DFT results

- Pb3Sc2O6 (I4/mmm): PBEsol (remark: doubtful) mean high-frequency relative permittivity 7.487, static refractive index n(0) averaged over directions 2.736
- Ga2Al3As4Sb (Imm2): PBEsol (remark: doubtful) mean high-frequency relative permittivity 12.36, static refractive index n(0) averaged over directions 3.515
- TiSiO4 (Cmmm): PBEsol (remark: doubtful) mean high-frequency relative permittivity 5.740, static refractive index n(0) averaged over directions 2.396
- RbKHfCl6 (I-4): HLE16 mean high-frequency relative permittivity 2.440, static refractive index n(0) averaged over directions 1.562, extraordinary minus ordinary refractive index -0.001
- CsMg3ZnPAs2 (Pmm2): GAM (remark: doubtful) mean high-frequency relative permittivity 7.783, static refractive index n(0) averaged over directions 2.790
- PbCa3O4 (Pm-3m): PBEsol (remark: doubtful) mean high-frequency relative permittivity 8.129, static refractive index n(0) averaged over directions 2.851
- ZnSe (P63mc): PBEsol (remark: doubtful) mean high-frequency relative permittivity 7.411, static refractive index n(0) averaged over directions 2.722 [lab value: ZnSe (F-43m): electronic permittivity 6.1 (300 K); ZnSe (cubic, F-43m): refractive index 2.6 (single crystal, at 633 nm)]
- Mg3Hg2Te5 (I-4m2): PBEsol (remark: doubtful) mean high-frequency relative permittivity 9.158, static refractive index n(0) averaged over directions 3.026
- K2AgAuS2 (C2/m): EV93 mean high-frequency relative permittivity 4.195, static refractive index n(0) averaged over directions 2.048
- Cs2UO2Cl4 (C2/m): HLE16 mean high-frequency relative permittivity 2.619, static refractive index n(0) averaged over directions 1.619 [lab value: refractive index 1.608 (at 589 nm, least principal value)]
- Na2SiS3 (C2/m): PBEsol mean high-frequency relative permittivity 4.064, static refractive index n(0) averaged over directions 2.016
- NaBa2O6At (Fm-3m): PBEsol (remark: doubtful) mean high-frequency relative permittivity 4.037, static refractive index n(0) averaged over directions 2.009